Computed values

1. interstitial H in amorphous In-Mg oxide (In:Mg = 5:1), 145-atom sample no. 4: HSE06 (remark: a learned potential made the glass; the activation energy is too high, to judge by measurements on In-Ga-Zn oxides) long-range migration barrier from the deepest site (charge +1) 1.09 eV
2. H_i in a-In-Ge-O (In:Ge = 5:1), 155-atom supercell, sample 2: r2SCAN (remark: a learned potential made the glass; the activation energy is too high, to judge by measurements on In-Ga-Zn oxides; corrected for the glass's own relaxation) long-range migration barrier from the deepest site (charge +1) 1.42 eV
3. H interstitial in amorphous In-Hf-Zn-O (In:Hf:Zn = 3:1:2), 145-atom supercell, sample 4: HISS (remark: a learned potential made the glass; the activation energy is too high, to judge by measurements on In-Ga-Zn oxides) long-range migration barrier from the deepest site (charge +1) 1.26 eV
4. H_i in a-SnO$_{2}$, mean across samples: HISS (remark: a learned potential made the glass; the activation energy is too high, to judge by measurements on In-Ga-Zn oxides) long-range migration barrier from the deepest site (charge +1) 1.41 eV
5. interstitial H in amorphous In-Si oxide (In:Si = 14:1), 152-atom sample no. 4: r2SCAN (remark: a learned potential made the glass; the activation energy is too high, to judge by measurements on In-Ga-Zn oxides) long-range migration barrier from the deepest site (charge +1) 1.14 eV
6. interstitial H in amorphous In-Ti oxide (In:Ti = 5:1), mean over samples: r2SCAN (remark: a learned potential made the glass; the activation energy is too high, to judge by measurements on In-Ga-Zn oxides) long-range migration barrier from the deepest site (charge +1) 1.33 eV
7. H_i in a-Ga-Zn-O (Ga:Zn = 1:1), 162-atom supercell, sample 5: r2SCAN (remark: a learned potential made the glass; the activation energy is too high, to judge by measurements) long-range migration barrier from the deepest site (charge +1) 1.03 eV
8. H interstitial in amorphous In-Sn-Zn-O (In:Sn:Zn = 4:1:1), 150-atom supercell, sample 1: HISS (remark: a learned potential made the glass; the activation energy is too high, to judge by measurements on In-Ga-Zn oxides) long-range migration barrier from the deepest site (charge +1) 1.40 eV